Computed values

## Be₄CdSe₅ (I-4m2)
GGA-PBEsol results
hole mass (harmonic mean over directions): 0.427 m_e

## HgSO₄ (F-43m), at 6 GPa
TPSS results
hole mass (harmonic mean over directions): 4.746 m_e

## Al₂In₃YN₆ (Cm)
PBE+D2 results
hole mass (harmonic mean over directions): 1.174 m_e

## NbTaLi₂O₆ (R-3), +2% biaxial strain in the (0001) plane
AM05 results
hole mass (harmonic mean over directions): 1.942 m_e

## AlInSb₂ (P3m1), -1% uniaxial strain along [11-20]
r²SCAN results
hole mass (harmonic mean over directions): 0.144 m_e
energy relative to the unstrained cell: 0.736 meV/atom
uniaxial stress, positive in tension: -0.741 GPa

## InGaSe3 (Cm)
GGA-PBE results
hole mass (harmonic mean over directions): 0.664 m_e

## In₂BeP₂S (P-6m2)
r²SCAN results
remark: doubtful
hole mass (harmonic mean over directions): 0.369 m_e

## AgO₄I (I-42m)
r²SCAN+rVV10 results
hole mass (harmonic mean over directions): 1.916 m_e

## SnSeS (Imma)
GGA-PBEsol results
remark: doubtful: the gap is so narrow that the bands may be inverted
hole mass (harmonic mean over directions): 0.482 m_e

## CsKGe2Cl6 (P4/mmm)
GGA-PBEsol results
hole mass (harmonic mean over directions): 0.055 m_e

## CuScSi2O6 (C2/c)
GGA-PBEsol results
hole mass (harmonic mean over directions): 2.829 m_e

## ScIn₃O₆ (R32)
LDA results
remark: doubtful
hole mass (harmonic mean over directions): 2.071 m_e

## ZnBa₂N₂ (I4/mmm), -2% biaxial strain in the (100) plane
PBEsol+D3 results
remark: doubtful: the gap is so narrow that the bands may be inverted
hole mass (harmonic mean over directions): 0.643 m_e

## AlGaZnO₄ (Imma), -1.2% biaxial strain in the (001) plane
GGA-PBEsol results
hole mass (harmonic mean over directions): 1.574 m_e
energy relative to the unstrained cell: 2.471 meV/atom
mean in-plane stress, positive in tension: -3.123 GPa

## TaAg₂SbO₆ (R-3)
LAK results
hole mass (harmonic mean over directions): 1.998 m_e

## GaInN₂ (Cm), +3% uniaxial strain along [100]
GLLB-SC results
hole mass (harmonic mean over directions): 0.226 m_e